First-principles data

Within optB88-vdW, WNb3S7Se in P3m1 (+1% biaxial strain in the (0001) plane) (remark: doubtful) is found to have a density of states within about 0.4 eV of the Fermi level of 0.542 states/eV per atom.
Within r²SCAN, hexagonal Ta₂Al₃C₄ in P6₃/mmc (+2% equibiaxial strain in (11-20)) is found to have a density of states within about 0.4 eV of the Fermi level of 0.136 states/eV per atom, an energy relative to the unstrained cell of 11.88 meV/atom and a mean in-plane stress, positive in tension of 8.286 GPa.
Within PBE, Sr3CuFe2O6 in P4/mmm (+2.25% uniaxial strain along [100], other dimensions held) is found to have a density of states within about 0.4 eV of the Fermi level of 0.373 states/eV per atom, a spin polarisation near the Fermi level of -59.80 %, a largest spin moment on one atom of 3.070 μB, an energy relative to the unstrained cell of 4.507 meV/atom and a uniaxial stress, positive in tension of 4.587 GPa.
Within LDA, trigonal ScAlBN₃ in P-3m1 is found to have a density of states within about 0.4 eV of the Fermi level of 0.399 states/eV per atom.
hexagonal TaNbN₂ in P-6m2 (25% unlike-species pairs, P-6m2 ordering) was studied in WC, where its density of states within about 0.4 eV of the Fermi level equals 0.189 states/eV per atom.
Within PBEsol, trigonal Ta₄WZrC₆ in P3m1 is found to have a density of states within about 0.4 eV of the Fermi level of 0.312 states/eV per atom.
Within optB88-vdW, rhombohedral Mo₆FeSe₈ in R-3 is found to have a density of states within about 0.4 eV of the Fermi level of 0.596 states/eV per atom, a spin polarisation near the Fermi level of -12.73 % and a largest spin moment on one atom of 2.995 μB.
rhombohedral SnW₃O₈ in R-3 (cell parameters taken from Zr₃SnO₈) was studied in TPSS, where its density of states within about 0.4 eV of the Fermi level equals 0.391 states/eV per atom.
tetragonal Cr₂MoO₉ in P4/mmm (at p = 10 GPa) was studied in PBE (remark: doubtful), where its density of states within about 0.4 eV of the Fermi level equals 0.448 states/eV per atom.
Within PBEsol, monoclinic HfTa₂TiO₈ in Pm (at p = 8 GPa) is found to have a density of states within about 0.4 eV of the Fermi level of 0.431 states/eV per atom, a spin polarisation near the Fermi level of 15.70 % and a largest spin moment on one atom of 0.299 μB.
Mo6CaS8 in R-3 (-1.6% uniaxial strain along [0001]) was studied in rev-vdW-DF2 (remark: doubtful), where its density of states within about 0.4 eV of the Fermi level equals 0.456 states/eV per atom.
hexagonal HfCd₂ in P6₃/mmc was studied in PBE, where its density of states within about 0.4 eV of the Fermi level equals 0.958 states/eV per atom.